Simulation summary

According to ωB97M-V/SMD//B3LYP-D4, the second transition state in the aqueous cleavage of the Si-C bond of Si(OH)3-CH2Si(OH)3 (a cluster model of SiC or SiCO) by HF (3 further explicit waters, etchant at 1 mol/L, associative path; at this point: Si-C breaks and 3 H transfers) has a Wiberg bond order (WBO) of the silicon–carbon bond to the leaving group of 0.14, an IAO net charge q(Si) of the central atom of 1.96 e and a leaving-carbon IAO charge of -1.28 e.
According to GGA-PBEsol, the band of the bend of CH bonded to two C and Hf (mixed with the C-C stretch of CH bonded to two C and Hf; the 2nd highest in wavenumber of 5 such; 2 modes per cell) at the reacting site after the step O-Hf(C5H5)(NMe2)(OH)* + H2O → O-Hf(C5H5)(OH)2* + HNMe2 (earlier: HfCp(NMe2)3 binds at O-H and loses NMe2 as HNMe2, then H2O replaces the grafted group's NMe2 with OH, releasing HNMe2) on α-cristobalite SiO2(101) with 4.9 single silanols per nm² (1.6 nm² cell) (remark: not checked against measurements; the product may have lower forms) has an out-of-plane IR intensity per cell of 8.7 km/mol.
According to r2SCAN+rVV10 + harmonic transition-state theory on rescaled rev-vdW-DF2 geometries and vibrations, diffusion of subsurface H toward the Ru(10-10) surface (10.1 H atoms per nm² adsorbed (7 per cell), weakest-bound atom only, from its most stable site no deeper than 2.15 Å to the most stable adsorption site, remaining H left on the surface, over-the-barrier only) (remark: not checked against measurements) has a lg(k/s⁻¹) at 200 °C of 11.1, a lg(k/s⁻¹) at 300 °C of 11.4 and a lg(k/s⁻¹) at 400 °C of 11.7.
At the RPBE level, the Nb monomer at an A step (square microfacet) on Pt(111) (remark: the same calculation in r2SCAN+rVV10 missed its lab check on metal adatoms; the adatom is metastable, as it's lower once it enters or rearranges the surface) shows an E_ads(step foot) relative to the gas-phase atom (negative = exothermic) of -7.722 eV.